At the r²SCAN level, CuBeF5 (copper beryllium fluoride) [C2/c] shows a formation energy from the elements of -2.42 eV atom⁻¹.

At the r²SCAN level, Ba6IrPt2Au intermetallic [R3] shows a formation energy from the elements of -0.57 eV atom⁻¹.

According to r²SCAN, YRh3Si2 (yttrium rhodium silicide) [Imma] has a formation energy from the elements of -1.13 eV atom⁻¹.

At the r2SCAN+rVV10 level, C6H12O4 [P2/c] shows a formation energy from the elements of -0.26 eV atom⁻¹.

According to r2SCAN+rVV10, RbAgSbCl6 [P312] has a formation energy from the elements of -1.18 eV atom⁻¹.

According to r²SCAN, LiLa4AgO8 [Cmmm] has a formation energy from the elements of -2.94 eV atom⁻¹.

According to r2SCAN+rVV10, RbNa2AcBr6 (rubidium sodium actinium bromide) [R3] has a formation energy from the elements of -2.02 eV atom⁻¹.

According to r²SCAN, CaHAsO4 [P2/c] has a formation energy from the elements of -1.98 eV atom⁻¹.

According to r2SCAN+rVV10, Sr4As2N [I4/mmm] has a formation energy from the elements of -1.14 eV atom⁻¹.

According to r²SCAN, Cs2IrO2F4 [C2/m] has a formation energy from the elements of -2.00 eV atom⁻¹.

According to r²SCAN, Mg2Rh3In intermetallic [P4/mmm] has a formation energy from the elements of -0.53 eV atom⁻¹.

According to r²SCAN, Sr4Pd4Si3 (strontium palladium silicide) [C2/c] has a formation energy from the elements of -0.74 eV atom⁻¹.

According to r²SCAN, Er3Ni13B2 [P6/mmm] has a formation energy from the elements of -0.44 eV atom⁻¹.

At the r²SCAN level, LiMg3Ag intermetallic [Cmcm] shows a formation energy from the elements of -0.16 eV atom⁻¹.

At the r²SCAN level, ordered Hf0.2Ti0.8In [P4/mmm] shows a formation energy from the elements of -0.26 eV atom⁻¹.

At the r2SCAN+rVV10 level, ordered Hg0.5Cd0.5Cl [R-3m] shows a formation energy from the elements of -0.99 eV atom⁻¹.

At the r²SCAN level, Mn3AlB4 (manganese aluminum boride) [Pmmm] shows a formation energy from the elements of -0.39 eV atom⁻¹.

According to r2SCAN+rVV10, C12H13CdI2N5 [P-1] has a formation energy from the elements of -0.07 eV atom⁻¹.

According to r2SCAN+rVV10, C8H6N2O [P21/c] has a formation energy from the elements of 0.04 eV atom⁻¹.

At the r²SCAN level, CdCm6Si2S14 [P3] shows a formation energy from the elements of -1.77 eV atom⁻¹.

At the r2SCAN+rVV10 level, Rb4VS4 (rubidium vanadium sulfide) [P42/nmc] shows a formation energy from the elements of -1.35 eV atom⁻¹.

According to r²SCAN, NaTl2Sc3F12 (sodium thallium scandium fluoride) [R-3m] has a formation energy from the elements of -3.59 eV atom⁻¹.

According to r²SCAN, GdB4 (gadolinium boride) [P4/mbm] has a formation energy from the elements of -0.65 eV atom⁻¹.

According to r²SCAN, Ti6IrC4 (titanium iridium carbide) [Cmcm] has a formation energy from the elements of -0.93 eV atom⁻¹.